DFT results

Calculations on an H atom (neighbours Ga at 1.63 Å (which has 3 O), In at 2.25 Å (5 O); nearest O at 2.64 and 2.67 Å) at an O vacancy holding one H (charge +1; as H on metal; the missing O was bonded to 2 Ga and 1 Zn; nearest metals Zn at 2.0 Å, Ga at 2.5 Å, Ga at 3.3 Å, In at 3.6 Å and In at 3.7 Å) in low-density a-InGaZnO₄ (ρ = 4.75 g/cm³) with HSE06 on r2SCAN geometries (remark: such values missed their lab check, which had only other elements; a learned potential made the glass; includes a lasting rearrangement of the glass) yield a quadrupole coupling C_Q of ²H of 0.054 MHz and a field-gradient asymmetry η of 0.36.